Calculated properties

ordered WSe1.5S0.5, two-dimensional (2D) nanosheet, +1% biaxial strain in its plane / r2SCAN+rVV10 (remark: doubtful) / IP: 5.7 eV